Calculated properties

Q: What does r²SCAN+SOC give for GeTe (space group Pmmn)?
A: The VB spin splitting is 0.00 meV, the valence-band spin-splitting coefficient α is 0.00 eV Å, the spin splitting Δ_CB is 0.00 meV and the spin-splitting strength α in the conduction band is 0.00 eV Å.

Task: estimate the r²SCAN+SOC result for Cu2C4N2H4SI2 (space group P-1).
Answer: VB spin splitting 0.00 meV, valence-band spin-splitting coefficient α 0.00 eV Å, spin splitting Δ_CB 0.00 meV and spin-splitting strength α in the conduction band 0.00 eV Å

Q: What does r²SCAN+SOC give for AuInZrS3 (space group Cmcm)?
A: The VB spin splitting is 0.00 meV, the valence-band spin-splitting coefficient α is 0.00 eV Å, the spin splitting Δ_CB is 0.00 meV and the spin-splitting strength α in the conduction band is 0.00 eV Å.

Q: What does r²SCAN+SOC give for KTl2F3 (space group Immm)?
A: The VB spin splitting is 0.00 meV, the valence-band spin-splitting coefficient α is 0.00 eV Å, the spin splitting Δ_CB is 0.00 meV and the spin-splitting strength α in the conduction band is 0.00 eV Å.

Q: What does r²SCAN+SOC give for CsPH2 (space group Imm2)?
A: The VB spin splitting is 0.00 meV and the spin splitting Δ_CB is 0.00 meV.

Q: What does r²SCAN+SOC give for BiAuS2 (space group P1)?
A: The VB spin splitting is 190 meV and the spin splitting Δ_CB is 160 meV.

Q: What does r²SCAN+SOC give for Al2SeS2 (space group I41md)?
A: The VB spin splitting is 40 meV, the spin splitting Δ_CB is 0.00 meV and the spin-splitting strength α in the conduction band is 0.09 eV Å.

Task: estimate the r²SCAN+SOC result for Mg2NCl (space group R-3m).
Answer: VB spin splitting 0.00 meV, valence-band spin-splitting coefficient α 0.00 eV Å, spin splitting Δ_CB 0.00 meV and spin-splitting strength α in the conduction band 0.00 eV Å

Task: estimate the r²SCAN+SOC result for Tl2ICl (space group R3m).
Answer: VB spin splitting 0.00 meV, spin splitting Δ_CB 230 meV and spin-splitting strength α in the conduction band 1.4 eV Å

Task: estimate the r²SCAN+SOC result for K2AuAlCl6 (space group C2).
Answer: VB spin splitting 0.00 meV and spin splitting Δ_CB 0.00 meV

Task: estimate the r²SCAN+SOC result for AlHS (space group Pnnm).
Answer: VB spin splitting 0.00 meV, valence-band spin-splitting coefficient α 0.00 eV Å, spin splitting Δ_CB 0.00 meV and spin-splitting strength α in the conduction band 0.00 eV Å

Task: estimate the r²SCAN+SOC result for LiCaInN2 (space group P21/c).
Answer: VB spin splitting 0.00 meV, valence-band spin-splitting coefficient α 0.00 eV Å, spin splitting Δ_CB 0.00 meV and spin-splitting strength α in the conduction band 0.00 eV Å

Task: estimate the r²SCAN+SOC result for C8H15FN6O4S (space group P-1).
Answer: VB spin splitting 0.00 meV, valence-band spin-splitting coefficient α 0.00 eV Å, spin splitting Δ_CB 0.00 meV and spin-splitting strength α in the conduction band 0.00 eV Å

Task: estimate the r²SCAN+SOC result for KTlTeO3 (space group P-3).
Answer: VB spin splitting 0.00 meV, valence-band spin-splitting coefficient α 0.00 eV Å, spin splitting Δ_CB 0.00 meV and spin-splitting strength α in the conduction band 0.00 eV Å

Task: estimate the r²SCAN+SOC result for Cs4AsH (space group C2/c).
Answer: VB spin splitting 0.00 meV, valence-band spin-splitting coefficient α 0.00 eV Å, spin splitting Δ_CB 0.00 meV and spin-splitting strength α in the conduction band 0.00 eV Å

Task: estimate the r²SCAN+SOC result for C16H15NO5S (space group P-1).
Answer: VB spin splitting 0.00 meV, valence-band spin-splitting coefficient α 0.00 eV Å, spin splitting Δ_CB 0.00 meV and spin-splitting strength α in the conduction band 0.00 eV Å